{"formula": "reaction WH2Cp2* → WHCp2* + H* on W(110)", "xc": "rev-vdW-DF2", "remark": "it probably has a faster way to split", "transition-state imaginary-mode wavenumber with immobile slab atoms, sign dropped [cm^-1]": 476, "net QTAIM charge on the adsorbate in the transition state [e]": -1.54, "ZPE correction to the forward barrier [eV]": -0.09}
{"formula": "MgO", "case": "Mn substitutional on Mg, charge +2, spin 3/2, about Oh symmetry, nucleus: Mg with 6 O at 2.06 to 2.13 Å, 3.0 Å from the atom with the most spin, mean of 12 alike", "xc": "DD-PBE0 on HSE06 geometries", "remark": "the isotropic part lacks core polarization", "²⁵Mg isotropic hyperfine coupling constant [MHz]": -0.50, "²⁵Mg axial hyperfine parameter b (A∥ = a + 2b) [MHz]": -0.20}
{"formula": "slab of hexagonal wurtzite Al0.67Sc0.33N(0001) in contact on both sides with the (0001) surface of short-circuited ruthenium electrodes", "case": "10 cation planes thick, ordered alloy with zigzag chains of the rarer cation, hcp Ru strained to fit the film, abrupt single-domain model, planes counted from the interface that the polarization points away from", "xc": "r2SCAN+rVV10", "remark": "not checked against measurements", "mean cation Bader charge q_Bader in cation plane 7 [e]": 2.23, "mean cation Bader charge q_Bader in cation plane 8 [e]": 2.23, "mean cation Bader charge q_Bader in cation plane 9 [e]": 2.22, "mean cation Bader charge q_Bader in cation plane 10 [e]": 2.12}
{"formula": "H:Si0.5Ge0.5(100)-(2×1) with both atoms of every dimer singly H-terminated", "case": "surface Si atom (bonded to 2 Si and Ge, and to Al of the adsorbate; level with the adsorbate-free surface's top heavy atom) beside the adsorbed product of the step Si-H* + AlMe2(OiPr) → Si-AlMe(OiPr)* + CH4, adsorbed at a surface density of 0.82 × 10¹⁴ per cm²", "xc": "HSE06 ΔSCF on r2SCAN+rVV10 geometries", "remark": "its lab check passed, but had no case like this; one random arrangement of the alloy; the product may have lower forms", "Si 2p3/2 core ionization energy (relative to the vacuum level of the surface with no adsorbate, calibrated using one experimental peak) [eV]": 103.77, "Si 2p3/2 CLS relative to the substrate component [eV]": -0.23}
{"formula": "GaAlAs2 (space group P-4m2) in which Be replaces 3.12% of the Ga atoms (3.4×10²⁰ cm⁻³)", "case": "ordered-alloy model without spin-orbit coupling, periodic arrangement of neutral dopant atoms, undoped bulk r2SCAN cell dimensions", "xc": "TASK on r2SCAN geometries", "remark": "the same calculation in HSE06 missed its lab check", "conductivity effective mass of the undoped host with the same number of holes in the rigid-band model [m_0]": 0.464, "rigid-band unscreened plasma energy of the pristine host at equal hole density [eV]": 1.01}
{"formula": "[TeO(C2H5NO2)(OH)2](aq)", "case": "seesaw, singlet, ligand bound by 1 carboxyl O, protonated at amine N; ligand, in any protonation state: glycinate", "xc": "ωB97M-V/SMD//B3LYP-D4 with no outer waters", "highest occupied MO energy [eV]": -10.163, "E(LUMO) (may correspond to a diffuse state) [eV]": 0.573, "Gibbs energy of solvation in a continuum solvent [kJ mol⁻¹]": -173.7, "electric dipole moment (μ) [D]": 9.43}
{"formula": "F on N's site in a stack of amorphous HfO2 and amorphous SiO2 between TiN(001) electrodes with 1.7 more O per nm²", "case": "in the electrode's outer plane at interface 1 (with the amorphous HfO2), at a site bonded to 5 Ti, 8.6×10¹³ per cm²", "xc": "LAK", "remark": "one site in one model; not checked against measurements", "E^f at E_F of the metal electrode, vs. F2 and N2 molecules [eV]": -1.84}
{"formula": "a-InGaZnO (In:Ga:Zn = 3:1:1)", "case": "O atom (neighbours Zn at 1.89 Å (which has 4 O), In at 2.19 Å (6 O), In at 2.21 Å (5 O), In at 2.27 Å (5 O); 3.0 Å from the defect) at an O vacancy (charge 0; the missing O was bonded to 3 In and 1 Zn; nearest metals In at 2.0 Å, In at 2.1 Å, Zn at 2.5 Å, In at 2.7 Å and Zn at 2.9 Å), 1 eV line broadening, absolute energy scale set by the measured peak of ZnO", "xc": "LAK with a full core hole on r2SCAN geometries", "remark": "not checked against measurements; a learned potential made the glass; it may ionize in a larger cell", "oxygen K-edge photoabsorption cross section at peak 1 of 2 [Mb]": 0.88, "cross section at the 2nd of 2 maxima in the O K-edge NEXAFS [Mb]": 0.79}
{"formula": "amorphous Al2O3 on amorphous InGaZnO4", "case": "O vacancy with added 2 F (charge 0; 2.3 Å into the amorphous Al2O3 from the interface; nearest its centre are F at 1.0 Å, F at 1.3 Å and Al at 1.6 Å) in a stack", "xc": "PBEsol on HSE06 geometries", "remark": "atoms' shifts narrowly missed their lab check; one small model of the interface", "defect-induced initial-state Al 2p core-level shift for one atom 4.5 Å from the defect center [eV]": -0.11}
{"formula": "α-quartz SiO2", "case": "Zr substitutional on Si neighboring an Al substitutional on Si, charge 0, spin 1/2, about C1 symmetry, nucleus: O with 1 Al at 1.80 Å and 1 Zr at 2.03 Å, with the most spin", "xc": "HSE06 hybrid DFT", "remark": "HSE06, which gave the structure, may spread the hole too far", "¹⁷O principal hyperfine coupling constant (smallest in magnitude) [MHz]": 62.7, "¹⁷O HFC principal value A_ii (second largest in magnitude) [MHz]": 63.7, "¹⁷O HFC principal value A_ii (greatest in magnitude) [MHz]": -256, "core contribution to the ¹⁷O Fermi contact term [MHz]": 90.2}
{"formula": "a-InGaZnO (In:Ga:Zn = 1:2:1)", "case": "O atom (bonded to 3 Ga at 1.88 to 1.95 Å), non-defective cell, melt-quench realization 7", "xc": "HSE06 on r2SCAN geometries", "remark": "such values missed their lab check; a learned potential made the glass", "¹⁷O QCC (C_Q) [MHz]": 6.59}
{"formula": "wurtzite ZnO", "sg": "P63mc", "case": "Ag on Zn's site next to Na on Zn's site, charge 0, spin 1, about Cs symmetry, nucleus: Ag with 4 O at 2.06 to 2.13 Å, part of the defect and with the most spin", "xc": "r2SCAN on HSE06 geometries", "remark": "transition-metal guests' couplings missed their lab check; the orbital term is left out, and may be large", "isotropic hyperfine coupling constant of ¹⁰⁷Ag [MHz]": 60.6, "¹⁰⁷Ag dipolar hyperfine coupling T (A_∥ = a_iso + 2T) [MHz]": 5.73}
{"formula": "Pca2_1 ZrO2 (010) slab in vacuum (2 cation layers)", "case": "polar axis: c, adsorbed H2O: 2 per face, cell area: 27 Å²", "xc": "r2SCAN on r2SCAN+rVV10 geometries", "remark": "the same calculation in r2SCAN+rVV10 missed its lab check; the bare film is only metastable", "binding energy per adsorbed H2O relative to the pristine film (negative for favorable binding) [eV]": -1.559}
{"formula": "single Sb interstitial in amorphous sp² BN", "case": "total cell charge -1, mean over cells of the lowest-energy site", "xc": "r2SCAN meta-GGA", "remark": "this method missed its lab check; the glass is a bond-switching model; the guest binds to a flaw of the glass in some cells; an electronic state is unsure", "distance between Sb and the closest atom [Å]": 2.17}
{"formula": "bare monoclinic-phase HfO2 (001) substrate", "case": "Cl atom (bonded to Hf, and to 2 Hf of the surface) of intact adsorbed HfCl4, adsorbed at a surface density of 0.95 × 10¹⁴ per cm²", "xc": "PBEsol ΔSCF on r2SCAN+rVV10 geometries", "remark": "its lab check passed, but had no case like this; the surface is metastable, as it has a lower form; partly dissociated, with a bond stretched by over 18%; a bond of the surface opens", "Cl 2p3/2 core ionization energy (relative to the vacuum level of the surface with no adsorbate, calibrated using one experimental peak) [eV]": 205.00}
{"formula": "alpha-Al2O3", "sg": "R-3c", "case": "interstitial Mo, net spin 1 μB at charge +5 and 2 μB at charge +4", "xc": "r2SCAN meta-GGA", "remark": "the same atoms are lower as another defect; an unsure charge correction; one charge would lose its carrier to a band", "mass-weighted lattice relaxation ΔQ between the +5 and +4 charge states [amu^½ Å]": 0.94, "maximum ionic displacement between the +5 and +4 charge states [Å]": 0.08}
{"formula": "rutile SnO2", "sg": "P42/mnm", "case": "Ga on Sn's site next to Sb on Sn's site, charge +1, spin 1/2, about Cs symmetry, nucleus: Ga with 6 O at 1.96 to 2.16 Å, part of the defect, 2.16 Å from the atom with the most spin", "xc": "PBEsol on HSE06 geometries", "C_Q(⁶⁹Ga) [MHz]": 17.6, "Voronoi spin population of the atom [electrons]": -0.006}
{"formula": "non-crystalline Ga-Zn oxide of metal composition Ga:Zn = 2:1", "case": "O vacancy holding one H (charge 0; as H on metal; the missing O was bonded to 2 Ga and 2 Zn; nearest metals Zn at 1.9 Å, Ga at 2.0 Å, Zn at 2.4 Å, Ga at 2.4 Å and Zn at 3.4 Å)", "xc": "HSE06 hybrid DFT", "remark": "not checked against measurements; a learned potential made the glass; it may ionize in a larger cell", "ΔE vs. the mean of the q+1 and q−1 charge states (state q never stable if ΔE > 0) [eV]": 0.74}
{"formula": "Be at the Σ3 (112)[1-10] symmetric tilt grain boundary in bcc Mo", "case": "one solute atom per 0.73 nm²", "xc": "r2SCAN meta-GGA", "remark": "only its sign was checked against measurements", "ΔW_sep per solute atom (Rice-Wang), as-cleaved solute site, negative for embrittlement [eV]": -0.78, "W_sep(segregated) − W_sep(clean), as-cleaved solute position [J/m2]": -0.17}
{"formula": "C", "sg": "Fd-3m, #227", "case": "Hg substitutional, charge -1, spin 1/2, about C3v symmetry, nucleus: C with 3 C at 1.48 to 1.51 Å and 1 Hg at 1.92 Å, 3.12 Å from the atom with the most spin, mean of 3 alike", "xc": "r2SCAN on HSE06 geometries", "Voronoi spin population of the atom [electrons]": 0.046}
{"formula": "LuCu2", "sg": "Imma", "xc": "DFT (PBEsol)", "remark": "not checked against measurements", "e-ph coupling constant": 0.344, "electron–phonon transport coupling parameter λ_tr for current along a": 0.372, "λ_tr (∥ b)": 0.319, "λ_tr,c": 0.351, "logarithmically averaged phonon energy ħω_log [meV]": 10.1}
{"formula": "non-crystalline In-Zn oxide of metal composition In:Zn = 1:5", "case": "O atom (bonded to 2 In and 2 Zn; 3.39 Å from the defect) at an O vacancy (charge +2; the missing O was bonded to 2 In and 2 Zn; nearest metals In at 2.4 Å, In at 2.5 Å, Zn at 2.6 Å, Zn at 2.6 Å and Zn at 3.4 Å)", "xc": "LAK on r2SCAN geometries", "remark": "such values missed their lab check; a learned potential made the glass", "¹⁷O QCC (C_Q) [MHz]": 3.94}
{"formula": "rock-salt TaC", "sg": "Fm-3m, #225", "case": "Ta monovacancy neighboring a W substitutional on Ta, in the lowest-energy configuration along its migration path", "xc": "RPBE", "remark": "a rival form or path lies close; not checked against measurements", "lowest principal value of the force dipole tensor (positive when it dilates the crystal) [eV]": -8.2, "intermediate principal elastic dipole component (sign convention: positive = expansive) [eV]": -8.2, "P_1 (elastic dipole principal values ordered P_1 ≥ P_2 ≥ P_3, positive for dilatation of the crystal) [eV]": -7.1}
{"formula": "TMCS adsorbed on a bare NiO(100) surface", "case": "molecular adsorption, coverage 0.73 nm⁻²", "xc": "RPBE-D3//r2SCAN+rVV10", "remark": "not checked against measurements; no Hubbard U", "E_ads (negative for stable adsorption) [eV]": -0.69}